First-principles data

r²SCAN gives PrPd2Ga [Pnma] a (ρλ)_max (worst transport axis) of 26.9 ×10⁻¹⁶ Ω m².

r²SCAN predicts that Al₂RuSc₅ [Pbam, #55] has a (ρλ)_max (worst transport axis) of 32.7 ×10⁻¹⁶ Ω m².

r²SCAN predicts that CoCrP₂ [Pmn2₁, #31] has a (ρλ)_max (worst transport axis) of 32.5 ×10⁻¹⁶ Ω m² and a transport spin polarization Pt of 23 %.

r²SCAN gives Au₇Cu₅La [Imm2, #44] a (ρλ)_max (worst transport axis) of 21.6 ×10⁻¹⁶ Ω m².

r²SCAN predicts that Au₂PtSc₅ [Pbam, #55] has a (ρλ)_max (worst transport axis) of 55.2 ×10⁻¹⁶ Ω m².

r²SCAN predicts that AgSr₂Ge [P2₁/m, #11] has a (ρλ)_max (worst transport axis) of 66.9 ×10⁻¹⁶ Ω m².

r²SCAN predicts that Ir₂NpP₂ [P4/nmm, #129] has a (ρλ)_max (worst transport axis) of 59.3 ×10⁻¹⁶ Ω m².

r²SCAN gives Mg₂Y₂Ca [Cmcm, #63] a (ρλ)_max (worst transport axis) of 62.2 ×10⁻¹⁶ Ω m².

r²SCAN gives Ni₂SrAsP [I4mm, #107] a (ρλ)_max (worst transport axis) of 27.1 ×10⁻¹⁶ Ω m².

r²SCAN gives PdIrHf₂ [Cmcm, #63] a (ρλ)_max (worst transport axis) of 40.6 ×10⁻¹⁶ Ω m².

r²SCAN gives Zn₅Pd₆Co [Immm, #71] a (ρλ)_max (worst transport axis) of 19.0 ×10⁻¹⁶ Ω m² and a transport spin polarization Pt of 28 %.

r2SCAN+rVV10 gives Bi₂La₆As₃Te [C2/m, #12] a (ρλ)_max (worst transport axis) of 50.5 ×10⁻¹⁶ Ω m².

r²SCAN predicts that Mg3Ga3Sn [P63/m] has a (ρλ)_max (worst transport axis) of 14.4 ×10⁻¹⁶ Ω m².

r²SCAN gives Ba2Ca2Zn [I4/mmm] a (ρλ)_max (worst transport axis) of 56.9 ×10⁻¹⁶ Ω m² and a transport spin polarization Pt of -13 %.

r²SCAN gives Al₄Mo₃Si₂ [C2, #5] a (ρλ)_max (worst transport axis) of 23.1 ×10⁻¹⁶ Ω m².

r²SCAN predicts that Hg₅Pd₂ [P4/mbm, #127] has a (ρλ)_max (worst transport axis) of 14.8 ×10⁻¹⁶ Ω m².

r²SCAN gives GaTi₄GeN₂ [P6̄m2, #187] a (ρλ)_max (worst transport axis) of 20.9 ×10⁻¹⁶ Ω m².

r²SCAN gives In₃Zr₂Mg₃ [Pmmm, #47] a (ρλ)_max (worst transport axis) of 24.1 ×10⁻¹⁶ Ω m².

r²SCAN gives Fe3Rh3Ir2 [Pmmm] a (ρλ)_max (worst transport axis) of 15.7 ×10⁻¹⁶ Ω m².

r²SCAN predicts that TiHfP₂ [P6₃mc, #186] has a (ρλ)_max (worst transport axis) of 38.0 ×10⁻¹⁶ Ω m².

r²SCAN predicts that Yb3H8 [P-31m] has a (ρλ)_max (worst transport axis) of 97.9 ×10⁻¹⁶ Ω m² and a transport spin polarization Pt of 0.0 %.

r²SCAN predicts that Sn₂Mg₃La [C2/m, #12] has a (ρλ)_max (worst transport axis) of 41.6 ×10⁻¹⁶ Ω m².

r²SCAN gives Pt₄B₃ [C2/c, #15] a (ρλ)_max (worst transport axis) of 27.8 ×10⁻¹⁶ Ω m².

r²SCAN predicts that YPd5Si [P4/mmm] has a (ρλ)_max (worst transport axis) of 34.1 ×10⁻¹⁶ Ω m².

r2SCAN+U+rVV10 predicts that CuAg₄Cl₇ [Cm, #8] has a (ρλ)_max (worst transport axis) of 451 ×10⁻¹⁶ Ω m² and a transport spin polarization Pt of 9 %.

r²SCAN gives Ti₃O [P312, #149] a (ρλ)_max (worst transport axis) of 45.0 ×10⁻¹⁶ Ω m².

r²SCAN predicts that Al₂ZrSc₄ [R3̄m, #166] has a (ρλ)_max (worst transport axis) of 35.8 ×10⁻¹⁶ Ω m².

r²SCAN predicts that Au₇Pd₅Ca [Imm2, #44] has a (ρλ)_max (worst transport axis) of 19.5 ×10⁻¹⁶ Ω m².

r2SCAN+rVV10 gives NbFe₂S₃ [P2₁/m, #11] a (ρλ)_max (worst transport axis) of 495 ×10⁻¹⁶ Ω m² and a transport spin polarization Pt of -8 %.

r²SCAN gives Th8HfS17 [C2/m] a (ρλ)_max (worst transport axis) of 806 ×10⁻¹⁶ Ω m² and a transport spin polarization Pt of 10 %.

r²SCAN predicts that Pd14CuIn [Amm2] has a (ρλ)_max (worst transport axis) of 15.9 ×10⁻¹⁶ Ω m² and a transport spin polarization Pt of 13 %.

r²SCAN predicts that SrMgGe2 [Pnma] has a (ρλ)_max (worst transport axis) of 93.1 ×10⁻¹⁶ Ω m².